RPBE//r²SCAN+rVV10 gives the reaction O-Zr(NMe2)3* + O3 → O-Zr(NMe2)2(NMeCH2-OOOH)* (oxidant's insertion; following O-H* + Zr(NMe2)4 → O-Zr(NMe2)3* + HNMe2; the grafted Zr is bonded to one O and one OH of the surface) on α-cristobalite SiO2(101) with 4.9 single silanols per nm² (1.63 nm² cell) (remark: not checked against measurements; an electron probably moves on adsorption; its electronic state is in doubt; the starting surface has a lower form; the surface has already gained unpaired spins) an adsorption energy before reaction (negative if bound) of -0.88 eV.

r²SCAN+rVV10 predicts that the ligand transfer F* + TaCl5 → Cl* + TaFCl4, which hands Cl to a top Al atom (originally bonded to 3 O and 3 F) on fluorinated alpha-Al2O3(0001), 15.3 F/nm² (1.37 nm² cell) (remark: not checked against measurements) has an adsorption energy before reaction (negative if bound) of -0.36 eV and a reaction energy (from the separated reactants to the separated products, in the surface's lowest form found) of 0.84 eV.

r²SCAN+rVV10 gives the reaction Si3H8(g) → SiH(SiH3)2* + H* (dissociative adsorption) at two top atoms that face each other across a trough (bare Si and bare Si) on otherwise H-passivated Si(110) surface (1.25 nm² cell) (remark: not checked against measurements) an adsorption energy before reaction (negative if bound) of -0.33 eV and a reaction energy (from the separated reactants to the product) of -2.58 eV.

r²SCAN+rVV10 gives the reaction N-AlMe(OiPr)* + N2H4 → N-Al(OiPr)(NHNH2)* + CH4 (co-reactant's ligand exchange; following N-H* + AlMe2(OiPr) → N-AlMe(OiPr)* + CH4; the grafted Al is bonded to one N and one NH2 of the surface) on AlN(10-10), with one NH2 on each top Al and one H on each top N (0.93 nm² cell) (remark: not checked against measurements) an adsorption energy before reaction (negative if bound) of -0.58 eV, a reaction energy (from the separated reactants to the separated products) of -0.52 eV, a reaction energy (from the separated reactants to the separated products, at the best site found) of -1.17 eV, a reaction energy (from the separated reactants to the adsorbed products, before desorption) of -0.76 eV and a desorption energy of the gaseous product of 0.24 eV.

RPBE//r²SCAN+rVV10 predicts that the etch step (*N)SiF3 + PF3(g) → *N(PF2) + SiF4(g) (PF3 breaking the last Si-N back bond; once the site has reacted with 2 HF) on β-Si3N4(0001) with a mixed termination of 6.0 NH2 nm⁻² and 6.0 NH nm⁻² (1.50 nm² cell) (remark: not checked against measurements) has an adsorption energy before reaction (negative if bound) of 0.14 eV, a reaction energy (from the separated reactants to the separated products) of 0.08 eV, a reaction energy (from the separated reactants to the separated products, at the best site found) of -0.20 eV and a reaction energy (from the separated reactants to the adsorbed products, before desorption) of 0.50 eV.

rev-vdW-DF2//r²SCAN+rVV10 predicts that the reaction GeCl2(g) + H* → GeHCl2* (insertion in a surface bond) at a surface Sn atom next to Ge on Ge(001)-(2×1):H (2.56 nm² cell) (remark: not checked against measurements) has an adsorption energy before reaction (negative if bound) of -0.71 eV and a reaction energy (from the separated reactants to the product) of -1.00 eV.

HSE06-D3(BJ)//r²SCAN+rVV10 with a ωB97M-V cluster correction gives the etch step (*Ge)(*Si)(*SiH)GeH + H2O(g) → (*Ge)(*SiH)GeH(OH) + *SiH (H2O breaking the Ge-Si back bond) on Si0.5Ge0.5(100)-(2×1), with one H on each dimer atom (at the Ge that starts bonded to H at 1.54, Si at 2.40, Si at 2.46 and Ge at 2.44 Å, whose 2.40 Å bond breaks, 1.22 nm² cell) (remark: not checked against measurements; one random arrangement of the alloy) an adsorption energy before reaction (negative if bound) of -0.25 eV and a reaction energy (from the separated reactants to the product) of 0.63 eV.

r²SCAN+rVV10 gives the etch step (*Ge)2(*GeI)GeI + HF(g) → (*Ge)2GeIF + *GeHI (HF breaking the Ge-Ge dimer bond) on Ge(100)-(2×1):I with one I on each dimer atom (1.28 nm² cell) (remark: not checked against measurements) an adsorption energy before reaction (negative if bound) of -0.24 eV, a reaction energy (from the separated reactants to the product) of 0.75 eV and a reaction energy (from the separated reactants to the product, at the best site found) of 0.56 eV.

r²SCAN+rVV10 predicts that the etch step *Ge + *OH + HBr(g) → *Ge-Br + H2O(g) (HBr turning OH into H2O; once the site has reacted with 1 HBr) on bare GeO2 rutile (110) (1.07 nm² cell) (remark: not checked against measurements; sensitive to the slab's thickness) has an adsorption energy before reaction (negative if bound) of -0.61 eV, a reaction energy (from the separated reactants to the separated products) of 1.53 eV, a reaction energy (from the separated reactants to the separated products, at the best site found) of 0.74 eV and a reaction energy (from the separated reactants to the adsorbed products, before desorption) of -0.75 eV.

ωB97M-V//r²SCAN+rVV10 predicts that the reaction GeH4(g) → GeH3* + H* (dissociative adsorption; GeH3 goes to the In atom and H to the P atom) at two bonded surface atoms (bare In and bare P) on clean InP (110) facet (1.47 nm² cell) (remark: not checked against measurements) has an adsorption energy before reaction (negative if bound) of -0.39 eV, a reaction energy (from the separated reactants to the product) of -0.46 eV and a reaction energy (from the separated reactants to the product, at the best site found) of -0.90 eV.

r²SCAN+rVV10 gives the etch step Cl2(g) → Cl (on 1 O and 1 Zn) + Cl (on 2 Zn), with the surface's Zn-O formed, and Zn-O parted (Cl2 breaking its Cl-Cl bond) on pristine (10-10) facet of hexagonal wurtzite ZnO (1.34 nm² cell) (remark: not checked against measurements) an adsorption energy before reaction (negative if bound) of -0.86 eV and a reaction energy (from the separated reactants to the product) of -1.42 eV.

ωB97M-V//r²SCAN+rVV10 predicts that the ligand transfer F* + BBr3 → Br* + BFBr2, which hands Br to a top Sc atom (originally bonded to 5 F) on ScF3(100) at its fivefold site (1.62 nm² cell) (remark: not checked against measurements) has an adsorption energy before reaction (negative if bound) of -1.52 eV, a reaction energy (from the separated reactants to the separated products) of -0.80 eV, a reaction energy (from the separated reactants to the adsorbed products, before desorption) of -2.25 eV and a desorption energy of the gaseous product of 1.46 eV.

RPBE//r²SCAN+rVV10 predicts that the reaction H2S → SH* + H* (dissociative adsorption) on MgO(100) surface, no adsorbates or surface termination groups (1.41 nm² cell) (remark: not checked against measurements) has an adsorption energy before reaction (negative if bound) of 0.04 eV and a reaction energy (from the separated reactants to the product) of -0.09 eV.

HSE06-D3(BJ)//r²SCAN+rVV10 predicts that the ligand transfer F* + B(CH3)3 → CH3* + BF(CH3)2, which hands CH3 to a top In atom (originally bonded to 6 F) on (01-12)-oriented InF3 surface (1.17 nm² cell) (remark: not checked against measurements) has an adsorption energy before reaction (negative if bound) of -0.39 eV, a reaction energy (from the separated reactants to the separated products) of -0.08 eV, a reaction energy (from the separated reactants to the adsorbed products, before desorption) of -0.73 eV and a desorption energy of the gaseous product of 0.65 eV.

rev-vdW-DF2//r²SCAN+rVV10 gives the reaction SiH2(NEt2)2 → SiH2(NEt2)* + NEt2* (dissociative adsorption) on bare HfO2(-111) in the monoclinic phase (1.31 nm² cell) (remark: not checked against measurements) an adsorption energy before reaction (negative if bound) of -1.40 eV, a reaction energy (from the separated reactants to the product) of -1.35 eV and a reaction energy (from the separated reactants to the product, at the best site found) of -1.97 eV.

RPBE//r²SCAN+rVV10 predicts that the ligand transfer F* + HBr → Br* + HF, which hands Br to a top In atom (originally bonded to 3 O and 3 F) on fluorinated In2O3(111) surface of the bixbyite phase at a F coverage of 3.4 nm⁻² (1.78 nm² cell) (remark: not checked against measurements; the reagent may bind far more strongly at the surface's O) has an adsorption energy before reaction (negative if bound) of 0.15 eV.

r²SCAN+rVV10 gives the reaction C2H4(g) → C2H4* (addition to dangling bonds; one C atom bonds to each site) at the two atoms of one dimer (bare C and bare C) on otherwise H-terminated diamond(001)-(2×1) surface (1.01 nm² cell) (remark: not checked against measurements) an adsorption energy before reaction (negative if bound) of -0.21 eV and a reaction energy (from the separated reactants to the product) of -3.18 eV.